Computed values

SiO₂/GaN(11̄00), N atom (bonded to 1 H at 1.02 Å and 3 Ga at 1.95 to 1.96 Å; 0.7 Å into the GaN from the interface) in a stack by HSE06 ΔSCF (remark: atoms' shifts narrowly missed their lab check; one small model of the interface) => core-level N 1s binding-energy shift (relative to the mean line inside the GaN) 1.04 eV
Si₃N₄/Al₀.₂₅Ga₀.₇₅N (polar faces), N atom (bonded to 3 Si at 1.73 to 1.80 Å; 1.8 Å from the defect's centre; 1.7 Å into the amorphous Si3N4 from the interface at the N face (000-1) of Al0.25Ga0.75N) at a Si dangling bond (backed by three N) (charge +1; 0.6 Å into the amorphous Si3N4 from the interface at the N face (000-1) of Al0.25Ga0.75N) in a stack by r2SCAN ΔSCF on HSE06 geometries (remark: atoms' shifts narrowly missed their lab check; one small model of the interface) => core-level N 1s binding-energy shift (relative to the same atom without the defect) 0.60 eV
4H-SiC in P6₃mc, nitrogen–oxygen complex (Nᵢ–Oᵢ), 4H polytype, charge +1, on the C site with 4 Si at 1.89 Å, atom: N with 2 C at 1.44 to 1.49 Å and 1 Si at 1.63 Å, part of the defect by HSE06 ΔSCF on r2SCAN geometries (remark: such values missed their lab check) => core-level N 1s binding-energy shift (relative to N on C's site at charge +1) -0.86 eV
amorphous InGaZnO₄ with 6.9 OH groups/nm², N atom (bonded to 2 C and Hf; one of 2 alike) of intact adsorbed HfCp(NMe2)3, 0.86 nm⁻² coverage by HSE06 ΔSCF on r2SCAN+rVV10 geometries (remark: not checked against measurements; one small patch, and a learned potential made the glass; the surface is metastable, as it has a lower form) => core-level N 1s binding-energy shift (relative to N bonded to 2 C and Hf in gaseous HfCp(NMe2)3) -0.08 eV
bare Ru(0001), N atom (in NH; bonded to H, and to 3 Ru of the surface) of the adsorbed product of the step NH2* → NH* + H* (earlier: NH2 is adsorbed alone), coverage 0.99 per nm² by r2SCAN ΔSCF on r2SCAN+rVV10 geometries (remark: not checked against measurements; the product may have lower forms) => core-level N 1s binding-energy shift (relative to N bonded to 3 H in gaseous NH3, after adding the adsorbate-free surface's work function) -2.87 eV, initial-state part of the N 1s shift (relative to N bonded to 3 H in gaseous NH3, after adding the adsorbate-free surface's work function) 2.51 eV, final-state (screening) part of the N 1s shift (relative to N bonded to 3 H in gaseous NH3, after adding the adsorbate-free surface's work function) -5.38 eV
amorphous SiO₂ with 4.1 OH groups/nm², N atom (in a molecule with no bond to the surface; bonded to 3 C; accepting an H bond from O) of intact adsorbed NMe3, 0.69 nm⁻² coverage by r2SCAN ΔSCF on r2SCAN+rVV10 geometries (remark: not checked against measurements; one small patch, and a learned potential made the glass; the surface is metastable, as it has a lower form; at best metastable, as a reacted form is lower) => core-level N 1s binding-energy shift (relative to N bonded to 3 C in gaseous NMe3) 1.15 eV, initial-state part of the N 1s shift (relative to N bonded to 3 C in gaseous NMe3) 1.97 eV, final-state (screening) part of the N 1s shift (relative to N bonded to 3 C in gaseous NMe3) -0.82 eV
clean α-Al₂O₃(0001), N atom (in C6H18N3Zr; bonded to 2 C and Zr) of reacted ZrCp(NMe2)3 (split into C6H18N3Zr (on Al and O) and C5H5 (on Al)), 0.73 nm⁻² coverage by HSE06 ΔSCF on r2SCAN+rVV10 geometries (remark: not checked against measurements; other products may be lower) => core-level N 1s binding-energy shift (relative to N bonded to 2 C and Zr in gaseous ZrCp(NMe2)3) 0.04 eV
p(2×2) asymmetric-dimer reconstruction of clean Si(100), N atom (in C6H18N3Sn; bonded to 2 C and Sn) of reacted Sn(NMe2)4 (split into C6H18N3Sn (on Si) and C2H6N (on Si)), 0.85 nm⁻² coverage by r2SCAN ΔSCF on r2SCAN+rVV10 geometries (remark: not checked against measurements; other products may be lower) => core-level N 1s binding-energy shift (relative to N bonded to 2 C and Sn in gaseous Sn(NMe2)4) -0.25 eV, initial-state part of the N 1s shift (relative to N bonded to 2 C and Sn in gaseous Sn(NMe2)4) 1.10 eV, final-state (screening) part of the N 1s shift (relative to N bonded to 2 C and Sn in gaseous Sn(NMe2)4) -1.35 eV
HfZrO4 in Pc, C on O's site next to N on O's site, polar orthorhombic phase, Hf and Zr in alternate (001) planes, charge +3, on the O site with 2 Hf at 2.04 to 2.13 Å and 1 Zr at 2.17 Å and the O site with 2 Hf at 2.13 to 2.25 Å and 2 Zr at 2.13 to 2.26 Å, atom: N with 1 C at 1.31 Å, 2 Hf at 2.22 to 2.45 Å and 2 Zr at 2.27 to 2.64 Å, part of the defect by r2SCAN ΔSCF (remark: such values missed their lab check) => core-level N 1s binding-energy shift (relative to N on O's site at charge -1) 3.30 eV, initial-state part of the N 1s shift (relative to N on O's site at charge -1) 2.92 eV, final-state (screening) part of the N 1s shift (relative to N on O's site at charge -1) 0.38 eV
beta-Si3N4 in P63/m, Al on Si's site next to C on Si's site, charge -1, atom: N with 1 C at 1.45 Å, 1 Si at 1.73 Å and 1 Al at 1.86 Å, 1.4 Å from the defect by HSE06 ΔSCF on r2SCAN geometries (remark: such values missed their lab check) => core-level N 1s binding-energy shift (relative to the same site in the perfect crystal) -0.66 eV, core-level N 1s binding-energy shift (relative to the mean over N's sites in the perfect crystal) -0.97 eV
hydroxylated m-HfO₂(1̄11) slab with 2.3 singly coordinated and 2.3 bridge-bonded OH groups per nm² of surface, N atom (in C2H7HfNO; bonded to 2 C and Hf, and to Hf of the surface) of the adsorbed product of the step (O)2Hf(NMe2)2* + H2O → (O)2Hf(NMe2)(OH)* + HNMe2 (earlier: Hf(NMe2)4 binds at O-H and loses NMe2 as HNMe2, then the grafted group loses NMe2 as HNMe2 to another O-H), 0.76 nm⁻² coverage by HSE06 ΔSCF on r2SCAN+rVV10 geometries (remark: not checked against measurements; the product may have lower forms) => core-level N 1s binding-energy shift (relative to N bonded to 2 C and Hf in gaseous Hf(NMe2)4) 0.31 eV
clean Al(111), N atom (bonded to 2 C and Si, and to Al of the surface) of intact adsorbed SiMe3(NMe2), 0.91 nm⁻² coverage by r2SCAN ΔSCF on r2SCAN+rVV10 geometries (remark: not checked against measurements; the hole is probably overscreened in this small cell) => core-level N 1s binding-energy shift (relative to N bonded to 2 C and Si in gaseous SiMe3(NMe2), after adding the adsorbate-free surface's work function) 0.47 eV, final-state (screening) part of the N 1s shift (relative to N bonded to 2 C and Si in gaseous SiMe3(NMe2), after adding the adsorbate-free surface's work function) -2.32 eV
bare RuAl(110), N atom (bonded to 2 C and Zr, and to Ru of the surface; one of 2 alike) of intact adsorbed Zr(NMe2)4, coverage 1.00 per nm² by r2SCAN ΔSCF on r2SCAN+rVV10 geometries (remark: not checked against measurements) => core-level N 1s binding-energy shift (relative to N bonded to 2 C and Zr in gaseous Zr(NMe2)4, after adding the adsorbate-free surface's work function) 0.34 eV, initial-state part of the N 1s shift (relative to N bonded to 2 C and Zr in gaseous Zr(NMe2)4, after adding the adsorbate-free surface's work function) 2.48 eV, final-state (screening) part of the N 1s shift (relative to N bonded to 2 C and Zr in gaseous Zr(NMe2)4, after adding the adsorbate-free surface's work function) -2.14 eV
wurtzite AlN, osmium substituting for aluminum (OsAl), charge +1, atom: N with 3 Al at 1.91 Å and 1 Os at 1.96 Å, 2.0 Å from the defect by PBEsol ΔSCF on r2SCAN geometries (remark: such values missed their lab check) => core-level N 1s binding-energy shift (relative to the perfect crystal) 1.09 eV
surface-hydroxylated bixbyite-structured In₂O₃(111) bearing 3.4 bridge-bonded OH per nm², N atom (in C9H24HfN3; bonded to 2 C and Hf, and to In of the surface) of the adsorbed product of the step O-H* + Hf(NEtMe)4 → O-Hf(NEtMe)3* + HNEtMe, 0.56 nm⁻² coverage by r2SCAN ΔSCF on r2SCAN+rVV10 geometries (remark: not checked against measurements; the product may have lower forms) => core-level N 1s binding-energy shift (relative to N bonded to 2 C and Hf in gaseous Hf(NEtMe)4) -0.81 eV, initial-state part of the N 1s shift (relative to N bonded to 2 C and Hf in gaseous Hf(NEtMe)4) 0.29 eV, final-state (screening) part of the N 1s shift (relative to N bonded to 2 C and Hf in gaseous Hf(NEtMe)4) -1.10 eV
Si₃N₄ with an overlayer of SiO₂, N atom (bonded to 1 H at 1.01 Å and 2 Si at 1.70 to 1.74 Å; 5.1 Å from the defect's centre; 2.9 Å into the amorphous Si3N4 from the interface) at an N vacancy (charge -3; 5.8 Å into the amorphous Si3N4 from the interface) in a stack by PBEsol ΔSCF on HSE06 geometries (remark: atoms' shifts narrowly missed their lab check; one small model of the interface; atoms move off their sites) => core-level N 1s binding-energy shift (relative to the mean line inside the amorphous Si3N4 without the defect) -0.33 eV, initial-state part of the N 1s shift (relative to the mean line inside the amorphous Si3N4 without the defect) -0.72 eV, final-state (screening) part of the N 1s shift (relative to the mean line inside the amorphous Si3N4 without the defect) 0.39 eV
alpha-GaN, vacancy–hydrogen complex (Vac_Ga–Hᵢ), charge -2, atom: N with 1 H at 1.04 Å and 3 Ga at 1.94 to 1.95 Å, 1.0 Å from the defect by r2SCAN ΔSCF (remark: such values missed their lab check) => core-level N 1s binding-energy shift (relative to the perfect crystal) -0.08 eV, initial-state part of the N 1s shift (relative to the perfect crystal) -0.50 eV, final-state (screening) part of the N 1s shift (relative to the perfect crystal) 0.42 eV
NiSi(010) (clean surface, Pnma indexing, b = shortest axis), N atom (in NH2; bonded to 2 H, and to Si of the surface; donating an H bond to N; one of 2 alike) of reacted N2H4 (split into 2 × NH2 (on Si)), 0.89 nm⁻² coverage by PBEsol ΔSCF on r2SCAN+rVV10 geometries (remark: not checked against measurements; the thin slab distorts; the surface is metastable, as it has a lower form; other products may be lower) => core-level N 1s binding-energy shift (relative to N bonded to 2 H and N in gaseous N2H4, after adding the adsorbate-free surface's work function) -3.51 eV
bare monoclinic ZrO2(-111), N atom (bonded to 2 C and Si, and to Zr of the surface) of intact adsorbed SiMe3(NMe2), coverage 0.75 per nm² by r2SCAN ΔSCF on r2SCAN+rVV10 geometries (remark: not checked against measurements) => core-level N 1s binding-energy shift (relative to N bonded to 2 C and Si in gaseous SiMe3(NMe2)) 0.48 eV, initial-state part of the N 1s shift (relative to N bonded to 2 C and Si in gaseous SiMe3(NMe2)) 1.87 eV, final-state (screening) part of the N 1s shift (relative to N bonded to 2 C and Si in gaseous SiMe3(NMe2)) -1.39 eV
SiO₂/Al₀.₂₅Ga₀.₇₅N (polar faces), N atom (bonded to 4 Ga at 1.94 to 1.95 Å; 5.8 Å into the Al0.25Ga0.75N from the interface at the N face (000-1) of Al0.25Ga0.75N) in a stack by r2SCAN ΔSCF on HSE06 geometries (remark: atoms' shifts narrowly missed their lab check; one small model of the interface) => core-level N 1s binding-energy shift (relative to the mean line inside the Al0.25Ga0.75N) 0.09 eV
Si₄O₅N₂ on (001)-oriented Si, N atom (bonded to 3 Si at 1.70 to 1.72 Å; 4.7 Å from the defect's centre; 3.7 Å into the amorphous Si4O5N2 from the interface) at interstitial H (charge -1; 4.2 Å into the amorphous Si4O5N2 from the interface) in a stack by HSE06 ΔSCF (remark: atoms' shifts narrowly missed their lab check; one small model of the interface) => core-level N 1s binding-energy shift (relative to the same atom without the defect) -0.35 eV
bare Pt(111), N atom (in C2H6N; bonded to 2 C, and to 2 Pt of the surface) of the adsorbed product of the step SiMe3(NMe2) → SiMe3* + NMe2*, coverage 0.94 per nm² by RPBE ΔSCF on r2SCAN+rVV10 geometries (remark: not checked against measurements; the program warned about the relaxation's electronic state; the product may have lower forms) => core-level N 1s binding-energy shift (relative to N bonded to 2 C and Si in gaseous SiMe3(NMe2), after adding the adsorbate-free surface's work function) 0.41 eV
Si₃N₄/GaN (polar faces), N atom (bonded to 2 Si at 1.72 to 1.73 Å and 1 Ga at 1.95 Å; 1.3 Å into the amorphous Si3N4 from the interface at the Ga face (0001) of GaN) in a stack by r2SCAN ΔSCF on HSE06 geometries (remark: atoms' shifts narrowly missed their lab check; one small model of the interface; includes this model's interface dipole) => core-level N 1s binding-energy shift (relative to the mean line inside the GaN) -0.22 eV
bare Ir(111), N atom (in C6H18N3Sn; bonded to 2 C and Sn, and to Ir of the surface; one of 2 alike) of reacted Sn(NMe2)4 (split into C6H18N3Sn (on Ir) and C2H6N (on Ir)), coverage 0.98 per nm² by RPBE ΔSCF on r2SCAN+rVV10 geometries (remark: not checked against measurements; other products may be lower) => core-level N 1s binding-energy shift (relative to N bonded to 2 C and Sn in gaseous Sn(NMe2)4, after adding the adsorbate-free surface's work function) 0.60 eV